Simulation summary

dissociative ionization of gaseous TaO(OH) by electron impact to give TaO + OH⁺ + 2 e⁻; r2SCAN-D4//ωB97X-D3(BJ) (remark: not checked against measurements); thermochemical threshold energy at 0 K: 18.14 eV
a-In–Ga–Zn–O with cation ratio In:Ga:Zn = 1:4:1, Zn atom (bonded to 4 O; 3.99 Å from the defect) at interstitial H (charge -1; as a hydroxyl; nearest metals Ga at 2.4 Å, Zn at 2.6 Å, In at 2.8 Å, In at 2.9 Å and Ga at 3.2 Å); LAK on r2SCAN geometries (remark: such values missed their lab check; a learned potential made the glass; metals trap two of the electrons, and in HSE06 such forms are almost never as stable as charge +1); quadrupole coupling C_Q of ⁶⁷Zn: 33.9 MHz
interstitially incorporated Ca in amorphous Si4O5N2, for q = 0, averaged over cells with only the lowest-energy site of each counted; r2SCAN meta-GGA (remark: not checked against measurements; a learned potential made the glass); solution energy (against bulk Ca): -2.23 eV; solution energy (against a free Ca atom): -4.34 eV
adsorbate-free β-Si3N4(0001), Al atom (bonded to 3 N of the surface) of reacted AlMe2Cl (split into Al (on N), 2 × CH3 (on Si) and Cl (on Si)), areal coverage of 0.67 per square nanometer; HSE06 ΔSCF on r2SCAN+rVV10 geometries (remark: its lab check passed, but had no case like this; the surface is metastable, as it has a lower form; its calibration, in a metal, may not carry over; other products may be lower); core-level Al 2p3/2 binding energy (from the vacuum level of the adsorbate-free surface, calibrated to one measured line): 80.39 eV
isolated slab with 5 metal-atom layers built from bulk P21/c HfO2 in the (111) orientation, lateral cell dimensions optimized, as-cut areas used, no adsorbates; LDA on r2SCAN+rVV10 geometries (remark: not checked against measurements); surface energy (mean of both faces): 1.5 J/m2; energy relative to the bulk monoclinic (P21/c) phase: 467.7 meV per cation; magnitude of the difference between its faces' vacuum levels: 0.00 eV
gaseous InMe2(iBu), name: isobutyldimethylindium; ωB97M-V//ωB97X-D3(BJ); C 2p share of the orbital emptied by vertical ionization: 70 %; In 5p share of the orbital emptied by vertical ionization: 12 %; H 1s share of the orbital emptied by vertical ionization: 10 %; root-mean-square radius of the orbital emptied by vertical ionization: 2.1 Å
wurtzite AlN with 16.7% Be and 16.7% Sn on the cation sublattice, no applied stress, one SQS realization with cell contents Al32Be8Sn8N48, uniformly poled (one domain); r2SCAN+rVV10 (remark: this method missed its lab check); piezoelectric constant d33: 5.5 pm/V; piezoelectric constant d31: -2.3 pm/V; piezoelectric constant d15: -2.7 pm/V; piezoelectric constant d33,f of a clamped film (along c): 4.12 pm/V
bare Ru(0001) surface, reaction PhCOOH → C7H5O2* + H* (by C-H scission; PhCOOH = benzoic acid), surface cell area 1.01 nm², p = 10 Pa; transition-state theory on optB88-vdW//r2SCAN+rVV10 (remark: r2SCAN+rVV10 missed its lab check on sticking probabilities; with estimated vibrations); log10 of the rate constant of the reaction from the adsorbed state in s⁻¹ (250 °C): 5.7
a-In–Ga–Zn–O with cation ratio In:Ga:Zn = 3:1:2, O atom (neighbours Zn at 1.93 Å (which has 5 O), Zn at 1.97 Å (4 O), In at 2.13 Å (5 O), In at 2.17 Å (6 O); 2.39 Å from the defect) at interstitial H (charge 0; as H on metal; nearest metals Zn at 1.7 Å, In at 1.9 Å, In at 2.8 Å, Zn at 2.9 Å and Zn at 3.0 Å); LAK on r2SCAN geometries (remark: a learned potential made the glass; the structure isn't a minimum in HSE06; this form is never the stable one in HSE06); net s spin on the atom (in its PAW sphere): 0.004 electrons; net p spin on the atom (in its PAW sphere): 0.115 electrons
zinc-blende ZnS(110), with one H2S for each top Zn, a third of them split into SH and H, Cl atom (in Cl3Hf; bonded to Hf; one of 3 alike) of the adsorbed product of the step S-H* + HfCl4 → S-HfCl3* + HCl, areal coverage of 0.82 per square nanometer; r2SCAN ΔSCF on r2SCAN+rVV10 geometries (remark: not checked against measurements; the surface is metastable, as it has a lower form; the product may have lower forms); core-level Cl 2p3/2 binding-energy shift (relative to Cl bonded to Hf in gaseous HfCl4): -2.74 eV; initial-state part of the Cl 2p3/2 shift (relative to Cl bonded to Hf in gaseous HfCl4): -1.28 eV; final-state (screening) part of the Cl 2p3/2 shift (relative to Cl bonded to Hf in gaseous HfCl4): -1.46 eV
Si (Fd-3m, No. 227), interstitial lanthanum atom at a 90° Shockley partial dislocation, Burgers vector 1/6⟨112⟩, line along ⟨110⟩, glide plane (111), core structure: glide set, with the double-period reconstruction, one defect per 15.4 Å of line; HSE06 on r2SCAN geometries (remark: not checked against measurements); most stable charge state (at the core, Fermi level at mid-gap): 1 e; most stable charge state (in the bulk, Fermi level at mid-gap): 1 e; transition level above the bulk valence band (+3/+2, at the core): 0.25 eV; transition level above the bulk valence band (+2/+1, at the core): 0.45 eV; transition level above the bulk valence band (+3/+1, in the bulk): 0.13 eV; transition level above the bulk valence band (+1/0, in the bulk): 0.67 eV
InGaZnO4 (P2/m, No. 10), Mg replacing Zn paired with a Zn antisite on the Ga site (MgZn–ZnGa), Ga/Zn row ordering, q = -1; r2SCAN meta-GGA (remark: such values missed their lab check); initial-state O 1s binding-energy shift from the perfect crystal (one atom 1.3 Å from the defect's centre): -0.75 eV; initial-state O 1s binding-energy shift from the perfect crystal (one atom 1.5 Å from the defect's centre): -1.13 eV; initial-state O 1s binding-energy shift from the perfect crystal (mean over 2 atoms 2.7 Å from the defect's centre): -0.70 eV; initial-state O 1s binding-energy shift from the perfect crystal (one atom 2.8 Å from the defect's centre, the lower in value of 2 sorts there): -0.72 eV; initial-state O 1s binding-energy shift from the perfect crystal (one atom 2.8 Å from the defect's centre, the higher in value of 2 sorts there): -0.60 eV; initial-state O 1s binding-energy shift from the perfect crystal (mean over 2 atoms 3.4 Å from the defect's centre): -0.56 eV